Calculated properties

compound & symmetry & system & method & remark & result \\
\hline
an isolated pair of neutral Li and S atoms & - & lowest electronic state found, classical scattering by the repulsive part of the potential, Li striking S at rest, by laboratory energy & scalar-relativistic r2SCAN & not checked against measurements & S$_{n}$(E = 122 eV) 49.5 eV Å²; S$_{n}$(E = 365 eV) 71.8 eV Å²; S$_{n}$(E = 1216 eV) 88.0 eV Å²; S$_{n}$(E = 3649 eV) 81.3 eV Å² \\
SiGe (F-43m) with a substitutional aluminum concentration of 1.5×10²¹ cm⁻³ (6.25% of the germanium sublattice) & - & neutral dopants arranged periodically in an ordered alloy, fixed undoped r2SCAN cell, without spin-orbit interaction & r2SCAN & not checked against measurements & number of free holes contributed by each dopant atom 1 \\
Mo (molybdenum) & Im$\bar{3}$m & boron interstitial at a 71° mixed dislocation with Burgers vector b = 1/2⟨111⟩, b = 1/2⟨111⟩, line direction ⟨111⟩, slip plane (110), defect spacing of 8.1 Å along the line & r2SCAN on PBEsol geometries & this method missed its lab check in other metals & E$_{b}$ to the dislocation, positive if attractive 2.27 eV \\
elementary step CHCHCHCCCO* + * → CHCHCHCC* + CO* on Ru(10$\bar{1}$1) & - & - & r2SCAN+rVV10//rev-vdW-DF2 & not checked against measurements & ΔE of reaction with adsorbates at infinite separation -1.01 eV \\